First-principles data

Task: estimate the the study of a defect (r2SCAN, against HSE06's band edges) result for the Hg_Zn defect in monoclinic Zn3SeS2 (Cc).
Answer: defect formation energy (DFE) with EF at the center of the band gap, under defect-favoring growth conditions 0.41 eV

Q: What does r²SCAN give for the (0001) face of Hf2AlC MAX phase (P63/mmc)?
A: The specific surface energy is 2.1 J m-2.

Q: What does HSE06 give for tetragonal Zn2SnSe4 (I-4)?
A: The theoretical minimum direct band gap is 1.76 eV and the theoretical Eg (with SOC) is 1.62 eV.

Task: estimate the r²SCAN result for cubic ZrTa3C4 (Pm-3m).
Answer: formation energy from the elements -0.8 eV per atom

Task: estimate the r²SCAN result for triclinic Ba4Fe4O11 (P1).
Answer: average volume per atom 14 Å^3/atom

Task: estimate the r²SCAN result for the (321) face of cubic Hf3Ru4In (Im-3m).
Answer: specific surface energy 2.6 J m-2

Q: What does r²SCAN give for tetragonal Nb2Mn (I4/mmm)?
A: The theoretical bandgap energy is 0.0 eV.

Q: What does r²SCAN give for the V_Fe[0] defect in tetragonal FePd6In (P4/mmm) (under iron-rich conditions)?
A: The defect formation enthalpy ΔHf is 2.0 eV.

Task: estimate the derived from HSE06, and from the study of doping limits (r2SCAN+rVV10, against HSE06's band edges) result for monoclinic Cu2CdGeTe3S (Cm).
Answer: energy difference between the n-type and p-type doping limits 0.58 eV

Task: estimate the r²SCAN result for SrGaSiH (P3m1).
Answer: bulk elastic modulus 56 GPa

Q: What does r²SCAN give for orthorhombic Fe3HfO8 (Immm)?
A: The largest atom-resolved magnetic moment is 3.20 Bohr magnetons, the magnetisation μ0M is 0.00 T and the E(lowest non-FM order) − E(FM) is -102 meV per magnetic atom.

Task: estimate the r²SCAN result for the (211) face of tetragonal Si2BAs (I-42d) (remark: may be polar).
Answer: specific surface energy 1.6 J m-2

Q: What does r²SCAN give for the (10-12) face of hexagonal CaZnPb (P63mc)?
A: The specific surface energy is 0.7 J m-2.

Q: What does r²SCAN give for Sr2Ir2Ge (C2/c)?
A: The average volume per atom is 23 Å^3/atom.

Q: What does r2SCAN+rVV10 give for the (103) face of cubic Mg3Hg12TiS16 (I-43m) (remark: perhaps lowered by a distortion)?
A: The specific surface energy is 0.4 J m-2.

Q: What does PBEsol give for LaCu3Ru4O12 (Im-3)?
A: The formation energy from the elements is -1.2 eV per atom.